HSE06 gives a (001) slab of niobium chromium nitride (Nb4CrN5) (I4/m) (6.5 Å thick film) a density of states within about 0.2 eV of the Fermi level of 0.223 states/eV per atom, a spin polarisation near the Fermi level of 34.77 % and a largest spin moment on one atom of 3.144 μB. BLYP predicts that the intermetallic HfCoAl(10-10) surface (P-62m) (5.9 Å thick film) (remark: doubtful) has a density of states within about 0.2 eV of the Fermi level of 0.951 states/eV per atom. HISS predicts that the L21 InPd2Gd(110) surface (4.8 Å thick film) (remark: doubtful) has a density of states within about 0.2 eV of the Fermi level of 0.334 states/eV per atom. r2SCAN predicts that the (11-20) surface of LaHfAu2Ga2 (P-6m2) (8.9 Å film) has a density of states within about 0.2 eV of the Fermi level of 0.740 states/eV per atom. r2SCAN+rVV10 predicts that the intermetallic Ta8Ni(110) surface (I4/mmm) (20.2 Å thick film) has a density of states within about 0.2 eV of the Fermi level of 0.964 states/eV per atom. r2SCAN gives intermetallic MnSn (P6/mmm) a density of states within about 0.2 eV of the Fermi level of 0.497 states/eV per atom, a spin polarisation near the Fermi level of -12.15 % and a largest spin moment on one atom of 2.828 μB. HISS gives the intermetallic Nb2MoGa2(101) surface (P4/mbm) (10.9 Å thick film) a density of states within about 0.2 eV of the Fermi level of 0.396 states/eV per atom. HISS gives the intermetallic Ti2Co2In(100) surface (P4/mbm) (10.5 Å thick film) a density of states within about 0.2 eV of the Fermi level of 0.414 states/eV per atom. optB88-vdW gives the intermetallic ZrAuGa(11-20) surface (P-6m2) (6.5 Å thick film) a density of states within about 0.2 eV of the Fermi level of 0.844 states/eV per atom. r2SCAN predicts that a (110) slab of tantalum ruthenium silicide (TaRu3Si2) (P4/mmm) (8.2 Å thick film) has a density of states within about 0.2 eV of the Fermi level of 0.488 states/eV per atom. PBEsol gives the intermetallic TaNbCo2(010) surface (P21/m) (3.9 Å thick film) a density of states within about 0.2 eV of the Fermi level of 1.111 states/eV per atom. mBEEF gives the (110) surface of MgLa2Zn (P4/mmm) (10.7 Å film) a density of states within about 0.2 eV of the Fermi level of 0.896 states/eV per atom. r2SCAN gives the intermetallic FeAuZn(100) surface (P4/nmm) (11.8 Å thick film) a density of states within about 0.2 eV of the Fermi level of 0.454 states/eV per atom, a spin polarisation near the Fermi level of -34.18 % and a largest spin moment on one atom of 3.118 μB. r2SCAN+SOC predicts that the intermetallic Ta2MoPd(110) surface (P4/mmm) (11.4 Å thick film) (remark: doubtful) has a density of states within about 0.2 eV of the Fermi level of 0.700 states/eV per atom. LDA gives the (10-10) surface of Mg3Y3PtSi2 (P-62m) (12.4 Å film) a density of states within about 0.2 eV of the Fermi level of 0.457 states/eV per atom. r2SCAN gives the intermetallic Au2Ag3Zn6(001) surface (C2/m) (10.0 Å thick film) (remark: doubtful) a density of states within about 0.2 eV of the Fermi level of 0.279 states/eV per atom. SG4 gives Ru2LaGeP (I4mm) a density of states within about 0.2 eV of the Fermi level of 0.450 states/eV per atom. PBEsol gives a (001) slab of intermetallic PdNi (slab thickness ca. 9 Å, Miller indices {311} referred to the underlying cubic lattice) a density of states within about 0.2 eV of the Fermi level of 1.506 states/eV per atom, a spin polarisation near the Fermi level of -75.52 % and a largest spin moment on one atom of 0.825 μB. HISS predicts that strontium rhodium cobalt silicide (SrRhCoSi2) (I-4m2) has a density of states within about 0.2 eV of the Fermi level of 0.202 states/eV per atom. HSE06 predicts that the (100) surface of Sc2Pt2Ga (Immm) (8.5 Å film) has a density of states within about 0.2 eV of the Fermi level of 0.534 states/eV per atom. r2SCAN predicts that the intermetallic SrAg2In5(010) surface (Immm) (12.2 Å thick film) has a density of states within about 0.2 eV of the Fermi level of 0.375 states/eV per atom. PBEsol predicts that the (0001) surface of Ir7Rh2 (P-31m) (13.2 Å film) has a density of states within about 0.2 eV of the Fermi level of 1.196 states/eV per atom. BLYP gives the (111) surface of CrIr3 (Pm-3m) (6.5 Å film) a density of states within about 0.2 eV of the Fermi level of 1.110 states/eV per atom and a largest spin moment on one atom of 2.228 μB. LDA gives calcium copper phosphide (CaCuP2) (Cmcm) a density of states within about 0.2 eV of the Fermi level of 0.260 states/eV per atom.